Calculated properties

4H-SiC (P63mc), Ge on Si's site next to interstitial H, 4H polytype, charge 0, spin 1/2, on the quasi-cubic site of Si, about Cs symmetry, nucleus: C with 3 Si at 1.87 to 1.90 Å, 1 Ge at 1.96 Å and 1 H at 2.11 Å, 2.11 Å from the atom with the most spin, mean of 2 alike by r²SCAN on HSE06 geometries (remark: this charge is never the stable one; in a test radical the isotropic part was over 25% off the all-electron value) -> ¹³C Fermi contact term a 23.9 MHz, dipolar part of the ¹³C hyperfine interaction, (A∥ − A_iso)/2 3.98 MHz
cubic diamond (C), monovacancy, charge +1, spin 1/2, about C2v symmetry, nucleus: C with 4 C at 1.54 to 1.56 Å, 2.42 Å from the atom with the most spin, mean of 4 alike by DD-PBE0 on HSE06 geometries -> ¹³C Fermi contact term a 23.5 MHz, dipolar part of the ¹³C hyperfine interaction, (A∥ − A_iso)/2 3.67 MHz, net spin within the atom's Voronoi cell 0.028 electrons
β-Si3N4 (P63/m), nitrogen-site carbon complexed with oxygen at an interstitial site, charge +2, spin 1/2, on the N site with 3 Si at a mean 1.73 Å, about C1 symmetry, nucleus: C with 1 O at 1.38 Å, 1 N at 1.46 Å and 1 Si at 1.85 Å, part of the defect and with the most spin by PBEsol on HSE06 geometries -> ¹³C Fermi contact term a 81.9 MHz, dipolar part of the ¹³C hyperfine interaction, (A∥ − A_iso)/2 68.6 MHz, net spin within the atom's Voronoi cell 0.622 electrons
Si-I, substitutional carbon atom complexed with cobalt at an interstitial site, charge 0, spin 1/2, about C2v symmetry, nucleus: C with 4 Si at 1.97 to 1.99 Å, part of the defect, 3.12 Å from the atom with the most spin by DD-PBE0 on HSE06 geometries -> ¹³C Fermi contact term a -30.3 MHz, dipolar part of the ¹³C hyperfine interaction, (A∥ − A_iso)/2 0.25 MHz, net spin within the atom's Voronoi cell -0.016 electrons
alpha-quartz SiO2 (P3221), silicon-site carbon complexed with silicon-site germanium, charge -1, spin 1/2, about C1 symmetry, nucleus: C with 4 O at 1.32 to 1.42 Å, part of the defect, 2.9 Å from the atom with the most spin by HSE06 (remark: this charge is never the stable one) -> ¹³C Fermi contact term a -7.62 MHz, dipolar part of the ¹³C hyperfine interaction, (A∥ − A_iso)/2 1.44 MHz, net spin within the atom's Voronoi cell 0.004 electrons, site-projected net spin of s character (PAW sphere) -0.001 electrons